First-principles data

crystal & functional & remark & thermochemical threshold energy at 0 K [eV] \\
\hline
the gas-phase dissociative electron attachment e⁻ + FeS → Fe + S⁻ & CCSD(T)//ωB97X-D3(BJ) & not checked against measurements & 1.03 \\